DFT results

- Ge substituting for Si at the NiSi2(110)/Si(110) interface, 1.59×10¹⁴ cm⁻²: DFT-r2SCAN (remark: an idealized interface; this method failed its lab check) substitutional impurity energy in the bulk of the silicon, referenced to the principal interfacial site 0.02 eV, energy change on moving the impurity from the main interface site to a lattice site in the fifth silicon atomic layer 0.02 eV, energy for Si-site substitution in the third atomic layer of Si with respect to the main interfacial site 0.02 eV, energy change on moving the impurity from the main interface site to a substitutional site in the second atomic layer of Si 0.00 eV, energy of the substitutional solute in the first atomic layer on the Si side, relative to the primary interface site 0.08 eV, site energy when replacing silicon in the interior of NiSi2, with the main interface site taken as zero 0.48 eV
- Pd(001)/GaN(10−10) interface: r2SCAN+rVV10 with HSE06 band edges Ec − EF at the interface 1.76 eV [measured: Pd on GaN: Schottky barrier for electrons = 0.94 eV (n-type)]